First-principles data

transition-state theory on HSE06-D3(BJ)//r²SCAN+rVV10 with a ωB97M-V cluster correction predicts that the etch step (*NH)SiF3 + H2O(g) → *NH2 + SiF3(OH)(g) (H2O breaking the last Si-N back bond) on α-cristobalite SiO2(101) with 4.9 single silanols per nm² (1.63 nm² cell) (remark: r2SCAN+rVV10 missed its lab check on barriers) has a log10 of the forward rate per vacant site (s⁻¹) from the gas at a reactant partial pressure of 1 Torr and 250 °C of -5.0, a log10 of the forward rate per vacant site (s⁻¹) from the gas at a reactant partial pressure of 1 Torr and 600 °C of -2.3, a base-10 logarithm of the first-order rate constant in s⁻¹ for reaction of the adsorbed reactant at 25 °C of -11.6, a base-10 logarithm of the first-order rate constant in s⁻¹ for reaction of the adsorbed reactant at 250 °C of -1.7 and a base-10 logarithm of the first-order rate constant in s⁻¹ for reaction of the adsorbed reactant at 600 °C of 3.6.

transition-state theory on ωB97M-V//r²SCAN+rVV10 predicts that the reaction N-H* + SiMe3Cl → N-SiMe2Cl* + CH4 (first ligand exchange) on (0001) surface of β-Si3N4 covered by 6.0 NH2 and 6.0 NH per nm² (1.50 nm² cell) (remark: r2SCAN+rVV10 missed its lab check on barriers; a higher saddle may lie on the way) has a log10 of the rate in s⁻¹ per unoccupied site for gas-phase reactant at 1 Torr crossing the barrier at 100 °C of -25.8, a log10 of the rate in s⁻¹ per unoccupied site for gas-phase reactant at 1 Torr crossing the barrier at 200 °C of -20.5, a log10 of the rate in s⁻¹ per unoccupied site for gas-phase reactant at 1 Torr crossing the barrier at 300 °C of -17.0, a log10 of the rate in s⁻¹ per unoccupied site for gas-phase reactant at 1 Torr crossing the barrier at 400 °C of -14.5, a log₁₀ of the first-order rate constant for reaction from the adsorbed state, in s⁻¹, at 100 °C of -19.8 and a log₁₀ of the first-order rate constant for reaction from the adsorbed state, in s⁻¹, at 200 °C of -13.3.

transition-state theory on r²SCAN+rVV10 predicts that the reaction SiCl4(g) → SiCl3* + Cl* (dissociative adsorption) at two top atoms that surface each other across a trough (bare Si and bare Si) on hydrogen-passivated silicon (110) surface outside the reaction site (1.25 nm² cell) (remark: this method missed its lab check on barriers) has a log10 of the rate in s⁻¹ per unoccupied site for gas-phase reactant at 1 Torr crossing the barrier at 400 °C of -1.3, a log10 of the rate in s⁻¹ per unoccupied site for gas-phase reactant at 1 Torr crossing the barrier at 600 °C of -0.4, a log10 of the rate in s⁻¹ per unoccupied site for gas-phase reactant at 1 Torr crossing the barrier at 800 °C of 0.1, a log10 of the rate in s⁻¹ per unoccupied site for gas-phase reactant at 1 Torr crossing the barrier at 1000 °C of 0.5, a log₁₀ of the first-order rate constant for reaction from the adsorbed state, in s⁻¹, at 400 °C of 7.4 and a log₁₀ of the first-order rate constant for reaction from the adsorbed state, in s⁻¹, at 600 °C of 8.6.

transition-state theory on RPBE//r²SCAN+rVV10 gives the reaction H2(g) → H* + H* (dissociative adsorption) at two atoms of one trimer (bare As and bare As) on clean GaAs(111)B-(2×2) surface (1.66 nm² cell) (remark: r2SCAN+rVV10 missed its lab check on barriers) a log10 of the rate in s⁻¹ per unoccupied site for gas-phase reactant at 1 Torr crossing the barrier at 400 °C of -11.5, a log10 of the rate in s⁻¹ per unoccupied site for gas-phase reactant at 1 Torr crossing the barrier at 550 °C of -8.5 and a log10 of the rate in s⁻¹ per unoccupied site for gas-phase reactant at 1 Torr crossing the barrier at 700 °C of -6.5.